Computed values

TcIr [P-6m2] by r²SCAN → theoretical density 17.09 g/cc, energy relative to competing phases 92 meV/atom, energy of cohesion 6.92 eV atom⁻¹, DOS(E_F) 0.71 per eV per atom
Pd4Cu3 [C2/m], (40-1) surface by r²SCAN → electron work function 4.9 eV
ZnInGaTe4 [I-4] by r²SCAN+rVV10 → r2SCAN-BTE phonon thermal conductivity at 300 K, maximised over all directions 4.67 W/m·K
Fe5Pd [P4/mmm] by r²SCAN (remark: the magnetic order is undecided) → total magnetic moment per atom 2.4 Bohr magnetons per atom
Ca3CoNb2O9 [P21/c] by r²SCAN → B_0 159 GPa
MgIrF6 [R-3] by r²SCAN → formation energy -2.5 eV atom⁻¹
CsCl-type LuRh by HSE06, intrinsic part, bands filled at 300 K → spin Hall conductivity σ_SH from the HSE06 hybrid functional 698 ħ/e S/cm, HSE06 spin Hall conductivity with spin polarization parallel to the spin current 0 ħ/e S/cm
Nd3N2Cl [P63/mmc] by vdW-DF3-opt2 → volume per atom 19 A^3/atom
Gd2Mo4O15 [P21/c] by r²SCAN+U → B_0 49 GPa
ThB2O5 [C2/c] by r²SCAN → theoretical density 5.45 g/cc, energy relative to competing phases 8 meV/atom, energy of cohesion 7.24 eV atom⁻¹; vs expt.: ThB2O5 (monoclinic, C2/m): density = 5.502 g/cm³ (calculated from lattice constants, X-ray)
cubic NbN by r²SCAN → width of the photon-energy range with indefinite permittivity 0.00 eV, C*_ab 2, lightness L* 96, CIELAB a* -1, b* (yellowness/blueness) 2, lowest of the three principal plasma energies 10.01 eV
Mo2Si [I4/mcm] by r²SCAN → total magnetic moment per atom 0.0 Bohr magnetons per atom
TlCuTiS3 [Cmc21] by HSE06 → calculated bandgap 1.3 eV
Sc3AsSe2 [Immm] by r²SCAN → smallest principal value of the plasma frequency tensor 3.87 eV, maximum plasma frequency over all directions 5.20 eV, plasma frequency along the a axis 4.54 eV, b-axis plasma energy ħω_p 5.20 eV, plasma frequency ω_p along c 3.87 eV, rms electron velocity at the Fermi level 5.74 10⁵ m/s
MnFeAl2 [P4/mmm] by r²SCAN, from the Fermi surface → ⟨ω_p⟩ 3.25 eV
Zr2TaC2 [C2/c] by Eliashberg theory (on r²SCAN's linear response, with PBEsol's spin-orbit correction) → λ × mean-squared phonon energy from r2SCAN (SOC correction included, if any) 656 meV², α²F-weighted log-average phonon energy from r2SCAN, including any correction for SOC 30.0 meV